- a Ge dangling bond (backed by three Ge) with added Cl near the interface of GeO2 on Ge(001), 0.8 Å into the Ge from interface 1: r²SCAN (remark: one site in one model; the site was built around H, so may be tight; a lower structure may be missing; not checked against measurements) passivation reaction energy (negative if exothermic) exchanging atoms with Cl2 molecules (Fermi level at mid-gap of Ge) -1.33 eV, passivation reaction energy (negative if exothermic) from HCl, releasing 1/2 H2 (Fermi level at mid-gap of Ge) -0.36 eV
- interfacial Al dangling bond backed by three N, with Cl added, in Si3N4 on the polar faces of Al0.25Ga0.75N, 0.7 Å into the Al0.25Ga0.75N from interface 1, the metal face, (0001), of Al0.25Ga0.75N against Si3N4: HSE06 (remark: one site in one model; the site was built around H, so may be tight; a lower structure may be missing; not checked against measurements) passivation reaction energy (negative if exothermic) exchanging atoms with Cl2 molecules (Fermi level at mid-gap of Al0.25Ga0.75N) -0.84 eV, passivation reaction energy (negative if exothermic) from HCl, releasing 1/2 H2 (Fermi level at mid-gap of Al0.25Ga0.75N) 0.14 eV